First-principles data

| compound | space group | system | theory | remark | result |
|---|---|---|---|---|---|
| AgHg2AlSe4 | I-42m | - | an optimally tuned hybrid (PBE-based, with a spin-orbit correction) | - | computed smallest vertical gap minus fundamental gap at the optimally tuned hybrid level 0.00 eV |
| Rh7Pt2 | C2/m | - | rev-vdW-DF2 | - | net spin moment 0.0 μB per atom |
| NbV2O6 | P1 | - | r2SCAN+U | without scattering by spins | r2SCAN+U phonon thermal conductivity in the a direction at 300 K from Boltzmann transport theory 9.60 W/m-K; r2SCAN+U phonon thermal conductivity in the b direction at 300 K from the Boltzmann transport equation 8.27 W/m-K; κph ∥ c (300 K, BTE, r2SCAN with Hubbard U) 9.09 W/m-K; largest principal value of the r2SCAN+U BTE lattice thermal conductivity tensor at 300 K 9.64 W/m-K; average lattice thermal conductivity of the isotopically pure crystal at 300 K (BTE, r2SCAN+U) 8.85 W/m-K |
| K2PtTe2 | Cmc21 | - | r2SCAN+rVV10 | - | volume 33 Å3/atom |
| MgZnSnO4 | P4122 | gap: G0W0 | the Bethe-Salpeter equation (on r2SCAN's bands) | - | BSE binding energy of the lowest singlet exciton 0.284 eV; splitting between the lowest singlet and the lowest bright exciton 0.000 meV; offset above S1 of the lowest singlet exciton that is not optically dark 0.000 meV; total oscillator strength f_tot of the first bright exciton 0.51 per nm³; first bright exciton's oscillator strength in its most strongly absorbed polarisation 1.5 per nm³; energy of the lowest singlet exciton relative to the lowest triplet 34.8 meV |
| YPtIn | P-62m | (30-32) surface | r2SCAN | - | E_surf 1.2 J/m² |
| SrSc2O4 | Cmcm | - | HSE06 | - | computed E_gap 4.5 eV |
| Mg2ScCr3S8 | R-3m | - | r2SCAN+rVV10, Reuss's bound at 300 K | - | bulk modulus in the Reuss approximation at T = 300 K from the r2SCAN meta-GGA 83.3 GPa |
| Sb3S4Cl (1 1 -2) | Cc | - | r2SCAN | - | E_surf 0.1 J/m² |
| CaAu | Cmcm | - | r2SCAN+rVV10, for the best-conducting or the mean polarisation | above a zero of ε1 at 2.39 eV that is too damped to count | lowest plasmon resonance energy (max-conductivity or avg. polarization) 8.22 eV |
| Gd7Ti8O26 | P1 | - | r2SCAN+U | - | bulk modulus B0 127 GPa |
| Cd2ZnO3 | Imm2 | - | HSE06 with spin-orbit coupling where it matters, at 300 K | - | density of states effective mass of holes calculated with the HSE06 hybrid functional 2.25 mₑ |
| Ag2MgSiSe4 | I-4 | - | strained cells' stresses (r2SCAN+rVV10) | - | longitudinal modulus used as AMSET input 71 GPa |
| Ga2SnBi2 | I4/mmm | - | G0W0@r2SCAN | - | G0W0 electron lifetime at 2 eV 9.7 fs; G₀W₀ IMFP for 2 eV electrons 9.6 nm; G₀W₀ IMFP for 5 eV electrons 1.7 nm; G0W0 quasiparticle lifetime of holes 2 eV below the Fermi level 6.8 fs; hole λ_inel (2 eV, G₀W₀) 6.7 nm |
| Zn2Si2AsP3 (2 1 0) | C2 | - | r2SCAN | - | E_surf 1.0 J/m² |
| La3Ni2B2N3 | I4/mmm | (110) surface, no spin | r2SCAN | - | workfunction 2.5 eV |
| Bi2Al4O9 | Pbam | - | r2SCAN+rVV10 | - | ground-state exciton binding energy including lattice screening 0.1334 eV; radius of the lowest-energy exciton including ionic screening 5.3 angstrom; relative lowering of the binding energy Eb of the lowest-lying exciton, direct or indirect, by lattice polarization 67 %; energy below which phonons contribute 90% of the ionic screening 104 meV |
| CaGa2 | P63/mmc | - | optB86b-vdW | - | net spin moment 0.0 μB per atom |
| ZrGeO4 | I41/a | - | r2SCAN | - | largest principal value of the lattice thermal conductivity tensor at 300 K calculated with the r²SCAN functional 15.15 W/m-K |
| Na5Pd2Tl5 | C2/m | - | r2SCAN | - | net spin moment 0.0 μB per atom |
| LiMg3Ga3 | Cmcm | (100) surface | r2SCAN | - | workfunction 3.9 eV |
| Mg2Ge3O8 | P4332 | - | r2SCAN | - | volume 11 Å3/atom |
| MnFe2Co | I4/mmm | - | r2SCAN | - | net spin moment 0.7 μB per atom |
| TiVGaC | P63mc | - | r2SCAN | - | formation energy from the elements -0.7 eV/atom |